First-principles data

hexagonal NiPtFe4 in P6/mmm was studied in PBEsol+DMFT, where its maximum long-time d-shell magnetic moment in the paramagnetic phase equals 1.744 Bohr magnetons and its largest unscreened (instantaneous) d-shell local moment equals 2.338 Bohr magnetons. rhombohedral MoPF6 in R-3 was studied in PBEsol+DMFT, where its maximum long-time d-shell magnetic moment in the paramagnetic phase equals 2.891 Bohr magnetons and its largest unscreened (instantaneous) d-shell local moment equals 2.984 Bohr magnetons. Within PBEsol+DMFT, rhombohedral NiCo3Pt in R3m ([010] axis strained uniaxially by -0.75%) is found to have a maximum long-time d-shell magnetic moment in the paramagnetic phase of 1.021 Bohr magnetons, a largest unscreened (instantaneous) d-shell local moment of 1.708 Bohr magnetons and a quasiparticle mass renormalisation of 2.463. cubic Mg4FeHf in F-43m was studied in PBEsol+DMFT (remark: not the ground state), where its maximum long-time d-shell magnetic moment in the paramagnetic phase equals 1.672 Bohr magnetons and its largest unscreened (instantaneous) d-shell local moment equals 2.367 Bohr magnetons. Within PBEsol+DMFT, trigonal SnCoFe in P3m1 is found to have a maximum long-time d-shell magnetic moment in the paramagnetic phase of 2.513 Bohr magnetons and a largest unscreened (instantaneous) d-shell local moment of 2.711 Bohr magnetons. Within PBEsol+DMFT, W2VS3Se3 in Cm (-3% biaxial strain in the (100) plane) is found to have a maximum long-time d-shell magnetic moment in the paramagnetic phase of 0.342 Bohr magnetons, a largest unscreened (instantaneous) d-shell local moment of 1.809 Bohr magnetons and a quasiparticle mass renormalisation of 1.223. cubic InCu4Co in F-43m (biaxially strained by +1.6% in the (001) plane) was studied in PBEsol+DMFT (remark: doubtful: the result may have an error that comes from the set-up or the analysis), where its maximum long-time d-shell magnetic moment in the paramagnetic phase equals 1.445 Bohr magnetons, its largest unscreened (instantaneous) d-shell local moment equals 1.785 Bohr magnetons and its quasiparticle mass renormalisation equals 4.120. tetragonal NiRh5Fe2 in I4/mmm was studied in PBEsol+DMFT, where its maximum long-time d-shell magnetic moment in the paramagnetic phase equals 2.499 Bohr magnetons and its largest unscreened (instantaneous) d-shell local moment equals 2.787 Bohr magnetons. Within PBEsol+DMFT, TaCr2AlC2 in P63/mmc is found to have a maximum long-time d-shell magnetic moment in the paramagnetic phase of 0.979 Bohr magnetons, a largest unscreened (instantaneous) d-shell local moment of 2.166 Bohr magnetons and a quasiparticle mass renormalisation of 2.033. A15 AlV3 was studied in PBEsol+DMFT, where its maximum long-time d-shell magnetic moment in the paramagnetic phase equals 0.466 Bohr magnetons, its largest unscreened (instantaneous) d-shell local moment equals 1.945 Bohr magnetons and its quasiparticle mass renormalisation equals 1.414. Within PBEsol+DMFT, tetragonal MnCs2F5 in P4/mmm (remark: not the ground state) is found to have a maximum long-time d-shell magnetic moment in the paramagnetic phase of 3.919 Bohr magnetons and a largest unscreened (instantaneous) d-shell local moment of 3.969 Bohr magnetons. tetragonal Co2ZrEr in P4/mmm was studied in PBEsol+DMFT, where its maximum long-time d-shell magnetic moment in the paramagnetic phase equals 0.397 Bohr magnetons, its largest unscreened (instantaneous) d-shell local moment equals 1.469 Bohr magnetons and its quasiparticle mass renormalisation equals 1.673. orthorhombic Ni4Zr3Ge4 in Immm (biaxially strained by -2.4% in the (001) plane) was studied in PBEsol+DMFT, where its maximum long-time d-shell magnetic moment in the paramagnetic phase equals 0.065 Bohr magnetons, its largest unscreened (instantaneous) d-shell local moment equals 0.996 Bohr magnetons and its quasiparticle mass renormalisation equals 1.192. tetragonal MnTbSb2 in P4/nmm (biaxially strained by +2.4% in the (001) plane) was studied in PBEsol+DMFT, where its maximum long-time d-shell magnetic moment in the paramagnetic phase equals 3.418 Bohr magnetons and its largest unscreened (instantaneous) d-shell local moment equals 3.579 Bohr magnetons. Within PBEsol+DMFT, tetragonal Ni5PdPtCo in P4/mmm is found to have a maximum long-time d-shell magnetic moment in the paramagnetic phase of 1.561 Bohr magnetons and a largest unscreened (instantaneous) d-shell local moment of 1.856 Bohr magnetons. monoclinic Cu3Ni4Co in P2/m (biaxially strained by -1% in the (001) plane) was studied in PBEsol+DMFT, where its maximum long-time d-shell magnetic moment in the paramagnetic phase equals 1.153 Bohr magnetons, its largest unscreened (instantaneous) d-shell local moment equals 1.672 Bohr magnetons and its quasiparticle mass renormalisation equals 2.474. Within PBEsol+DMFT, isoferroplatinum (Pt3Fe) (biaxially strained by +0.8% in the (001) plane) (remark: not the ground state) is found to have a maximum long-time d-shell magnetic moment in the paramagnetic phase of 2.874 Bohr magnetons and a largest unscreened (instantaneous) d-shell local moment of 3.021 Bohr magnetons. monoclinic Pt5Rh2 in C2/m ([100] axis strained uniaxially by -1%) was studied in PBEsol+DMFT, where its maximum long-time d-shell magnetic moment in the paramagnetic phase equals 0.256 Bohr magnetons, its largest unscreened (instantaneous) d-shell local moment equals 1.309 Bohr magnetons and its quasiparticle mass renormalisation equals 1.119. Within PBEsol+DMFT, orthorhombic AlMn3Ta2 in Cmmm (biaxially strained by -1.2% in the (001) plane) is found to have a maximum long-time d-shell magnetic moment in the paramagnetic phase of 0.605 Bohr magnetons, a largest unscreened (instantaneous) d-shell local moment of 1.917 Bohr magnetons and a quasiparticle mass renormalisation of 1.597. Within PBEsol+DMFT, hexagonal Al3Co in P6_3/mmc (ε = +2.25% along [0001], all other strain components zero) is found to have a maximum long-time d-shell magnetic moment in the paramagnetic phase of 0.056 Bohr magnetons, a largest unscreened (instantaneous) d-shell local moment of 1.318 Bohr magnetons and a quasiparticle mass renormalisation of 1.121. Within PBEsol+DMFT, NiPdSi in P4/nmm is found to have a maximum long-time d-shell magnetic moment in the paramagnetic phase of 0.047 Bohr magnetons, a largest unscreened (instantaneous) d-shell local moment of 0.982 Bohr magnetons and a quasiparticle mass renormalisation of 1.142. Within PBEsol+DMFT, orthorhombic NiPd3Fe3Mn in Pmm2 is found to have a maximum long-time d-shell magnetic moment in the paramagnetic phase of 3.790 Bohr magnetons and a largest unscreened (instantaneous) d-shell local moment of 3.904 Bohr magnetons. Within PBEsol+DMFT, orthorhombic MoP2 in Cmc2_1 (at a pressure of 12 GPa) is found to have a maximum long-time d-shell magnetic moment in the paramagnetic phase of 0.046 Bohr magnetons, a largest unscreened (instantaneous) d-shell local moment of 1.691 Bohr magnetons and a quasiparticle mass renormalisation of 1.067. CaCoCuSi2 in I-4m2 was studied in PBEsol+DMFT, where its maximum long-time d-shell magnetic moment in the paramagnetic phase equals 0.329 Bohr magnetons, its largest unscreened (instantaneous) d-shell local moment equals 1.392 Bohr magnetons and its quasiparticle mass renormalisation equals 1.397.